Simulation summary

r2SCAN run on hexagonal La2 Pd1 Si3 (P6/mmm, no. 191) finished: volumetric mass density = 5.89 g/cm^3, energy relative to the most stable decomposition products = -82 meV per atom, cohesive energy (E_coh) = 5.31 eV atom⁻¹, N(EF) = 0.52 per eV per atom
r2SCAN run on monoclinic C5 Cd2 La2 N10 (C2/m, no. 12) finished: volumetric mass density = 4.29 g/cm^3, energy relative to the most stable decomposition products = 24 meV per atom, cohesive energy (E_coh) = 5.57 eV atom⁻¹
r2SCAN+rVV10 run on Hf5Au3B (P63/mcm) finished: volumetric mass density = 15.30 g/cm^3, energy relative to the most stable decomposition products = 34 meV per atom, cohesive energy (E_coh) = 6.26 eV atom⁻¹, N(EF) = 0.63 per eV per atom
r2SCAN run on NaBTeO5 (P-1) finished: volumetric mass density = 4.96 g/cm^3, cohesive energy (E_coh) = 4.66 eV atom⁻¹
r2SCAN+rVV10 run on tetragonal Au1 Br2 Cs1 I1 (I4/mmm, no. 139) finished: volumetric mass density = 5.69 g/cm^3, energy relative to the most stable decomposition products = 17 meV per atom, cohesive energy (E_coh) = 2.74 eV atom⁻¹
r2SCAN+rVV10 run on MnH(NH2) (Pma2) finished: volumetric mass density = 2.62 g/cm^3, energy relative to the most stable decomposition products = 99 meV per atom, cohesive energy (E_coh) = 3.28 eV atom⁻¹
PBE run on orthorhombic Ag1 Bi1 K2 (Cmcm, no. 63) finished: volumetric mass density = 4.43 g/cm^3, cohesive energy (E_coh) = 2.05 eV atom⁻¹
PBE run on tetragonal Hf1 Ir2 Pt1 (P4/mmm, no. 123) finished: volumetric mass density = 19.90 g/cm^3, cohesive energy (E_coh) = 7.52 eV atom⁻¹, N(EF) = 0.46 per eV per atom
PBE run on Ta3B7 (P6/m) finished: volumetric mass density = 10.85 g/cm^3, energy relative to the most stable decomposition products = -39 meV per atom, cohesive energy (E_coh) = 7.44 eV atom⁻¹, N(EF) = 0.22 per eV per atom
r2SCAN run on rhombohedral Al2 N4 Sc3 (R-3m, no. 166) finished: volumetric mass density = 3.86 g/cm^3, energy relative to the most stable decomposition products = 144 meV per atom, cohesive energy (E_coh) = 5.96 eV atom⁻¹, N(EF) = 0.15 per eV per atom
PBE run on tetragonal As4 Ce2 Cu1 (I-4m2, no. 119) finished: volumetric mass density = 7.11 g/cm^3, energy relative to the most stable decomposition products = -1 meV per atom, cohesive energy (E_coh) = 4.35 eV atom⁻¹, N(EF) = 0.49 per eV per atom
PBE run on orthorhombic Ge1 Na1 O4 Y1 (Cmcm, no. 63) finished: volumetric mass density = 4.25 g/cm^3, energy relative to the most stable decomposition products = 49 meV per atom, cohesive energy (E_coh) = 5.48 eV atom⁻¹ [measured: Ge1 Na1 O4 Y1 (γ-Ca2SiO4 type, Pna21): density 4.15 g/cm³ (single crystal, X-ray density, X-ray diffraction)]
PBE run on orthorhombic Ge1 Ir1 Zr1 (Pnma, no. 62) finished: volumetric mass density = 11.58 g/cm^3, energy relative to the most stable decomposition products = -91 meV per atom, cohesive energy (E_coh) = 6.64 eV atom⁻¹, N(EF) = 0.64 per eV per atom
r2SCAN run on Li2TiS3 (C2/m) finished: volumetric mass density = 2.66 g/cm^3, cohesive energy (E_coh) = 4.34 eV atom⁻¹
PBE run on hexagonal Ag1 Eu1 P1 (P6_3/mmc, no. 194) finished: volumetric mass density = 7.23 g/cm^3, energy relative to the most stable decomposition products = 11 meV per atom, cohesive energy (E_coh) = 3.44 eV atom⁻¹, N(EF) = 0.29 per eV per atom
rev-vdW-DF2 run on As2Te2S (C2) finished: volumetric mass density = 5.20 g/cm^3, energy relative to the most stable decomposition products = 76 meV per atom